Calculated properties

* m-HfO2, molybdenum interstitial defect, charge -1, spin 1/2, about C1 symmetry, nucleus: Hf with 7 O at 2.04 to 2.25 Å, 5.28 Å from the atom with the most spin: HSE06 (remark: hardly checked against measurements for such a metal; the isotropic part lacks core polarization) isotropic hyperfine coupling constant of ¹⁷⁷Hf 6.00 MHz, b(¹⁷⁷Hf) in A∥ = a + 2b 0.64 MHz